First-principles data

| Formula | Case | Method | Remark | Result |
|---|---|---|---|---|
| α-cristobalite SiO2(101) with 4.9 single silanols per nm² | reaction O-H* + SiPh(OMe)3 → O-Si(OMe)3* + C6H6 (first ligand exchange), 1.63 nm² cell | transition-state theory on rev-vdW-DF2//r2SCAN+rVV10 | r2SCAN+rVV10 missed its lab check on barriers | log10 k_ads→TS (k in s⁻¹) at 100 °C -7.2; log10 k_ads→TS (k in s⁻¹) at 200 °C -3.0; log10 k_ads→TS (k in s⁻¹) at 300 °C -0.3; log10 k_ads→TS (k in s⁻¹) at 400 °C 1.7 |
| (111) surface of silicon with one H atop every top-layer Si atom | etch step (*Si)SiCl3 → *SiCl + SiCl2(g) (SiCl2 leaving; once the site has reacted with 2 HCl), surface area of 1.15 nm² per cell | transition-state theory on RPBE//r2SCAN+rVV10 | r2SCAN+rVV10 missed its lab check on barriers | log10 k for crossing the barrier at 25 °C (k in s⁻¹) -10.8; log10 k for crossing the barrier at 250 °C (k in s⁻¹) -0.5; log10 k for crossing the barrier at 600 °C (k in s⁻¹) 5.0 |
| otherwise H-terminated Si(110) | reaction SiHCl3(g) → SiHCl2* + Cl* (dissociative adsorption) at two bonded surface atoms (bare Ge and bare Ge), A = 1.25 nm² per surface cell | transition-state theory on HSE06-D3(BJ)//r2SCAN+rVV10 with a ωB97M-V cluster correction | r2SCAN+rVV10 missed its lab check on barriers | log10 k_ads→TS (k in s⁻¹) at 800 °C 9.3; log10 k_ads→TS (k in s⁻¹) at 1000 °C 9.7 |